Task: estimate the r2SCAN+rVV10 result for Cd3In2Te6 (space group R3).
Answer: bulk modulus 29 GPa

Task: estimate the r2SCAN meta-GGA result for CrO₄₈Pb₁₆Zr₁₅ (space group P1).
Answer: bulk modulus 85 GPa

Task: estimate the r2SCAN meta-GGA result for AgGaHf (space group P6̄m2).
Answer: bulk modulus 129 GPa

Task: estimate the r2SCAN meta-GGA result for Al₂DyNi (space group Cmcm).
Answer: bulk modulus 99 GPa